DFT results

Compound  Space group  Theory  Result
La₂CuGaAl₆  P4mm, No. 99  r2SCAN  mean La Bader volume 23.1 Å³; mean Cu Bader volume 24.9 Å³; mean Ga Bader volume 28.4 Å³; mean Al Bader volume 16.9 Å³
CaHfRuO₆  P-31c, No. 163  r2SCAN  mean Ca Bader volume 12.2 Å³; mean Hf Bader volume 10.1 Å³; mean Ru Bader volume 9.3 Å³; mean O Bader volume 14.4 Å³
Rb₂TcH₉  P-62m, No. 189  r2SCAN  mean Rb Bader volume 29.5 Å³; mean Tc Bader volume 12.7 Å³; mean H Bader volume 10.0 Å³
C₁₆H₁₄N₂O₅  P-1, No. 2  r²SCAN+rVV10  mean C Bader volume 9.8 Å³; mean H Bader volume 6.0 Å³; mean O Bader volume 16.1 Å³; mean N Bader volume 7.0 Å³
UPtGe  Imm2, No. 44  r2SCAN  mean U Bader volume 20.2 Å³; mean Pt Bader volume 22.5 Å³; mean Ge Bader volume 17.4 Å³
C₁₅H₁₈Cl₂O₃  P-1, No. 2  r²SCAN+rVV10  mean C Bader volume 8.8 Å³; mean H Bader volume 6.3 Å³; mean O Bader volume 16.2 Å³; mean Cl Bader volume 29.0 Å³
CsRbAu₄P₂  I-4m2, No. 119  r²SCAN+rVV10  mean Cs Bader volume 41.0 Å³; mean Rb Bader volume 32.3 Å³; mean Au Bader volume 32.6 Å³; mean P Bader volume 23.0 Å³
Mn₂GaSe₄  Fd-3m, No. 227  r2SCAN  mean Mn Bader volume 11.6 Å³; mean Ga Bader volume 15.4 Å³; mean Se Bader volume 29.2 Å³
Na₄Ni₃MnO₈  C2/m, No. 12  r²SCAN+U  mean Na Bader volume 7.4 Å³; mean Ni Bader volume 8.2 Å³; mean Mn Bader volume 6.8 Å³; mean O Bader volume 12.2 Å³
Tb3Mn3Ga2Si  P-62m  r2SCAN  mean Tb Bader volume 18.1 Å³; mean Mn Bader volume 17.4 Å³; mean Ga Bader volume 25.7 Å³; mean Si Bader volume 23.9 Å³
Cu3Pd4O12  Im-3  r2SCAN  mean Cu Bader volume 8.4 Å³; mean Pd Bader volume 11.1 Å³; mean O Bader volume 10.8 Å³
C₁₄H₂₀Br₂O₂  P2₁/c, No. 14  r²SCAN+rVV10  mean C Bader volume 8.9 Å³; mean H Bader volume 6.7 Å³; mean O Bader volume 13.4 Å³; mean Br Bader volume 33.9 Å³